Ag2USi2 [I4/mmm, no. 139] was studied in PBEsol+SOC, where its density of electronic states g(E) within roughly 0.2 eV on either side of the Fermi level equals 1.420 states/eV per atom, its maximum spin magnetic moment on a single atom equals 1.894 Bohr magnetons and its highest atom-resolved orbital moment mL in absolute value equals 2.387 Bohr magnetons.
Sn3Ru7 [C2/m, no. 12] was studied in HSE, where its density of electronic states g(E) within roughly 0.2 eV on either side of the Fermi level equals 0.428 states/eV per atom.
Within vdW-DF3-opt2, ordered AgSn0.5Ge0.5Te2 [Fmm2, no. 42] is found to have a density of electronic states g(E) within roughly 0.2 eV on either side of the Fermi level of 0.125 states/eV per atom.
Within r2SCAN+SOC, Al5Co4Mo [P4/mmm, no. 123] ((001) in-plane biaxial strain of +1.2%) is found to have a density of electronic states g(E) within roughly 0.2 eV on either side of the Fermi level of 0.577 states/eV per atom, a strain energy of 3.303 meV atom⁻¹ and an average in-plane normal stress (+ tensile, − compressive) of 3.736 GPa.
Rh3TiZr2 [Immm, no. 71] (uniaxially strained by +1.5% along [001]) was studied in r²SCAN, where its density of electronic states g(E) within roughly 0.2 eV on either side of the Fermi level equals 0.414 states/eV per atom, its strain energy equals 1.849 meV atom⁻¹ and its σ_uniaxial (tensile > 0) equals 2.518 GPa.
SnMo2S6 [P-3m1, no. 164] was studied in r²SCAN, where its density of electronic states g(E) within roughly 0.2 eV on either side of the Fermi level equals 0.273 states/eV per atom.
MnCrV4 [P4/mmm, no. 123] ((100) in-plane biaxial strain of +2.4%) was studied in DFT-LDA, where its density of electronic states g(E) within roughly 0.2 eV on either side of the Fermi level equals 0.799 states/eV per atom, its strain energy equals 18.95 meV atom⁻¹ and its average in-plane normal stress (+ tensile, − compressive) equals 10.85 GPa.
Pd3PtNb2 [Pmm2, no. 25] was studied in OFR2, where its density of electronic states g(E) within roughly 0.2 eV on either side of the Fermi level equals 0.627 states/eV per atom.
Within HSE, AgBaBr6 [R-3m, no. 166] is found to have a density of electronic states g(E) within roughly 0.2 eV on either side of the Fermi level of 0.225 states/eV per atom.
CdCu7 [Fm-3m, no. 225] (at p = 20 GPa) was studied in HSE, where its density of electronic states g(E) within roughly 0.2 eV on either side of the Fermi level equals 0.213 states/eV per atom.
Pd2NiIn4 [R-3m] was studied in r²SCAN, where its density of electronic states g(E) within roughly 0.2 eV on either side of the Fermi level equals 0.471 states/eV per atom.
Au2PtLa [C2/c, no. 15] was studied in GGA-PBEsol, where its density of electronic states g(E) within roughly 0.2 eV on either side of the Fermi level equals 0.439 states/eV per atom.